First-principles data

DFT-PBEsol run on MoSi (space group P4/nmm) (remark: without LO-TO splitting) finished: highest optical phonon frequency at Γ = 380 cm⁻¹
TM run on Zr2Sn (space group I4/mcm) finished: density of states within about 0.2 eV of the Fermi energy = 0.504 states/eV per atom